Calculated properties

CdHfN$_2$ (#156) was studied in r²SCAN+D3(BJ)-ATM, where its hole effective mass (harmonic mean over directions) equals 0.393 m₀.
Within HSE06+BSE, CsKH$_2$Br$_4$ (#97) is found to have a n at 589 nm including e–h interaction of 1.878.